Formula; Space group; Case; Method; Remark; Ionisation energy [eV]
Li2EuGeS4 (100); I-42m, no. 121; slab thickness = 9.7 Å; HSE; -; 5.91
HgZn2S2Se; P3m1; (11-20) surface, 4.0 Å film; SCAN+rVV10; -; 6.11
double perovskite strontium yttrium tantalate (010); -; slab thickness = 8.8 Å; r2SCAN+D3(BJ)-ATM; -; 5.80
MgCdTe2 (010); Cm, no. 8; slab thickness = 11.4 Å; HSE; -; 6.05
NaGeP (10-10); P6_3mc, no. 186; slab thickness = 12.5 Å; BEEF-vdW; -; 3.99
GeO; -; sheet; HISS; -; 6.62
Sr2OPo (001); P4/nmm, no. 129; slab thickness = 9.5 Å; r2SCAN+D3(BJ); -; 4.50
copper(II) tantalate (CuTa2O6); P-1, no. 2; (100) slab, slab thickness = 7.3 Å; r²SCAN; not the ground state; 6.27
SrGeOSe2 (100); P2_12_12_1, no. 19; slab thickness = 9.3 Å; GGA-PBEsol; -; 5.41
A-type yttria (10-11); P-3m1, no. 164; slab thickness = 22.1 Å; GGA-PBEsol; -; 1.90
CaPtAs (110); Pmc2_1, no. 26; slab thickness = 3.9 Å; EV93; -; 2.40
strontium telluride (SrTe); P6_3/mmc, no. 194; (10-10) slab, slab thickness = 11.9 Å; optPBE-vdW; -; 5.30
barium chromate (BaCrO4); I4_1/amd, no. 141; (100) slab, slab thickness = 11.7 Å; vdW-DF3-opt2; -; 7.03
RbTlI2 (11-20); R3m, no. 160; slab thickness = 12.3 Å; HSE; -; 5.62
K2Ag2GeS4 (001); Fddd, no. 70; slab thickness = 5.2 Å; HSE; -; 5.70
Y2CN2O2 (11-20); P-3m1, no. 164; slab thickness = 3.7 Å; HSE12; -; 6.23
SbAt3; R-3, no. 148; two-dimensional crystal, 2L; optB88-vdW; -; 5.92
Pb2SO4F2 (001); C2/c, no. 15; slab thickness = 8.2 Å; GGA-PBEsol; -; 6.05
Mo3S5Te; Cm, no. 8; two-dimensional crystal, 1L; r2SCAN+D3(BJ); doubtful; 5.42
Zr2SeTe3; P-3m1, no. 164; two-dimensional crystal, 1L; HISS; -; 5.28
RbNa5As2 (010); Immm, no. 71; slab thickness = 8.9 Å; sX-LDA; -; 2.83
CmCl3 (0001); P6_3/m, no. 176; slab thickness = 10.3 Å; HISS; -; 8.20
niobium oxide arsenate (NbAsO5); P4/n, no. 85; (100) slab, slab thickness = 9.9 Å; HSE; -; 8.77
MgZnO2 (100); P-4m2, no. 115; slab thickness = 4.9 Å; GGA-PBEsol; -; 5.55
Rb2NaRhBr6; -; slab cut parallel to the (10-10) plane, ≈13-Å-thick layer with the outermost Rb substituted by Cs, indices in the ordered crystal's lattice basis; MGGAC; -; 5.89
MgHg2Te3 (010); Imm2, no. 44; slab thickness = 13.8 Å; PBEsol+D3(BJ); -; 5.26
vanadium(III) oxyfluoride (VOF); P4_12_12, no. 92; (001) slab, slab thickness = 6.1 Å; HSE; -; 5.44
SnGe5 (100); Cmc2_1, no. 36; H-terminated 12.3 Å slab; TM; -; 4.36
Rb2Se5; C2/m; (010) surface, 21.2 Å film; LDA; -; 4.49
RbTlO (110); C2/m, no. 12; slab thickness = 10.6 Å; HLE16; -; 3.26
RbK3Na2As2 (11-20); P3m1, no. 156; slab thickness = 10.6 Å; LDA; -; 2.94
ScGeTaO6 (100); P4_2nm, no. 102; slab thickness = 4.6 Å; GAM; -; 7.75